{"formula": "amorphous Al2O3 surface bearing 7.2 OH groups per nm²", "case": "inhibitor layer of acetic acid (bound by AcOH + OH* → C2H3O2* + H2O), 1.11 nm² surface unit cell", "xc": "r2SCAN+rVV10", "remark": "this method missed its lab check on layers' densities and losses; one patch of a glass that a learned potential made; the full layer is unfavourable at 200 °C and 100 Pa; the slab has a lower form", "stepwise reaction energy per added molecule for a coverage increase from 4.5 to 5.4 molecules/nm² [eV]": 0.15, "stepwise reaction energy per added molecule for a coverage increase from 5.4 to 6.3 molecules/nm² [eV]": 0.32}
{"formula": "clean Cu(111)", "case": "inhibitor layer of pyridine (bound by pyridine → C5H4N* + ½ H2), 1.48 nm² surface unit cell", "xc": "rev-vdW-DF2//r2SCAN+rVV10", "remark": "r2SCAN+rVV10 missed its lab check on layers' densities and losses", "stepwise reaction energy per added molecule for a coverage increase from 0 to 0.7 molecules/nm² [eV]": -0.20, "stepwise reaction energy per added molecule for a coverage increase from 0.7 to 1.3 molecules/nm² [eV]": -0.22, "stepwise reaction energy per added molecule for a coverage increase from 1.3 to 2 molecules/nm² [eV]": -0.18, "stepwise reaction energy per added molecule for a coverage increase from 2 to 2.7 molecules/nm² [eV]": -0.06, "stepwise reaction energy per added molecule for a coverage increase from 2.7 to 3.4 molecules/nm² [eV]": -0.06, "stepwise reaction energy per added molecule for a coverage increase from 3.4 to 4 molecules/nm² [eV]": -0.08}
{"formula": "clean Ru(0001)", "case": "inhibitor layer of hexafluoroacetylacetone (enol) (bound by Hhfac → C5HO2F6* + ½ H2), 1.57 nm² surface unit cell", "xc": "optB88-vdW//r2SCAN+rVV10", "remark": "r2SCAN+rVV10 missed its lab check on layers' densities and losses", "stepwise reaction energy per added molecule for a coverage increase from 0 to 0.6 molecules/nm² [eV]": -2.07, "stepwise reaction energy per added molecule for a coverage increase from 0.6 to 1.3 molecules/nm² [eV]": -2.17, "stepwise reaction energy per added molecule for a coverage increase from 1.3 to 1.9 molecules/nm² [eV]": -1.94, "stepwise reaction energy per added molecule for a coverage increase from 1.9 to 2.5 molecules/nm² [eV]": -1.12, "stepwise reaction energy per added molecule for a coverage increase from 2.5 to 3.2 molecules/nm² [eV]": 0.69}
{"formula": "clean W(110)", "case": "inhibitor layer of ethanethiol (bound by EtSH → C2H5S* + ½ H2), 1.48 nm² surface unit cell", "xc": "rev-vdW-DF2//r2SCAN+rVV10", "remark": "r2SCAN+rVV10 missed its lab check on layers' densities and losses; the full layer's count is a toss-up", "stepwise reaction energy per added molecule for a coverage increase from 5.4 to 6.1 molecules/nm² [eV]": -1.92, "stepwise reaction energy per added molecule for a coverage increase from 6.1 to 6.7 molecules/nm² [eV]": -0.38}
{"formula": "methylated a-SiO2 slab modeling SiOCH, bearing 2.8 Si-CH3 groups and 1.4 OH groups per nm²", "case": "inhibitor layer of 1,2,4-triazole (bound by triazole + OH* → C2H2N3* + H2O), 1.45 nm² surface unit cell", "xc": "r2SCAN+rVV10", "remark": "this method missed its lab check on layers' densities and losses; another form might fill its gaps; one patch of a glass that a learned potential made; the slab may have a lower form; this layer may not form", "stepwise reaction energy per added molecule for a coverage increase from 0 to 0.7 molecules/nm² [eV]": 0.35, "stepwise reaction energy per added molecule for a coverage increase from 0.7 to 1.4 molecules/nm² [eV]": 1.58}
{"formula": "bare (001) surface of the monoclinic polymorph of HfO2", "case": "ordered monolayer of the phosphonic acid C18H39O3P (R-PO(OH)2 → RPO3H* + H*, R = octadecyl, H* on a surface anion)", "xc": "r2SCAN+rVV10 on rev-vdW-DF2 geometries", "remark": "not checked against measurements; a small difference, which magnifies errors; at one density or more, protons moved, so the layer isn't quite the equation's product; at one density or more, includes a rearrangement of the surface", "ΔE per added molecule (2.53 → 3.79 molecules/nm², ΔE < 0 favorable) [eV]": -4.7}
{"formula": "β-Si3N4(0001) slab carrying 6.0 OH and 6.0 NH surface groups per nm²", "case": "inhibitor layer of butanal (bound by butanal + H* → C4H9O*), 1.50 nm² surface unit cell", "xc": "optB88-vdW//r2SCAN+rVV10", "remark": "r2SCAN+rVV10 missed its lab check on layers' densities and losses; the slab has a lower form; this layer may not form", "stepwise reaction energy per added molecule for a coverage increase from 4 to 4.7 molecules/nm² [eV]": -0.64, "stepwise reaction energy per added molecule for a coverage increase from 4.7 to 5.3 molecules/nm² [eV]": -0.77, "stepwise reaction energy per added molecule for a coverage increase from 5.3 to 6 molecules/nm² [eV]": -0.49, "stepwise reaction energy per added molecule for a coverage increase from 6 to 6.7 molecules/nm² [eV]": 4.26}
{"formula": "clean Mo(110)", "case": "inhibitor layer of trimethoxy(propyl)silane (bound by Si(nPr)(OMe)3 → SiC5H13O2* + CH2O* + ½ H2), 1.54 nm² surface unit cell", "xc": "r2SCAN+rVV10", "remark": "this method missed its lab check on layers' densities and losses; its electronic state is in doubt; the first product reacted further", "stepwise reaction energy per added molecule for a coverage increase from 2 to 2.6 molecules/nm² [eV]": 0.78}
{"formula": "clean (100)-oriented TiN surface", "case": "inhibitor layer of butylphosphonic acid (bound by BuPO3H2 → PC4H10O3* + ½ H2), 1.78 nm² surface unit cell", "xc": "optB88-vdW//r2SCAN+rVV10", "remark": "r2SCAN+rVV10 missed its lab check on layers' densities and losses; its electronic state is in doubt", "stepwise reaction energy per added molecule for a coverage increase from 3.9 to 4.5 molecules/nm² [eV]": -3.65, "stepwise reaction energy per added molecule for a coverage increase from 4.5 to 5 molecules/nm² [eV]": -3.46, "stepwise reaction energy per added molecule for a coverage increase from 5 to 5.6 molecules/nm² [eV]": -3.49, "stepwise reaction energy per added molecule for a coverage increase from 5.6 to 6.2 molecules/nm² [eV]": 6.95}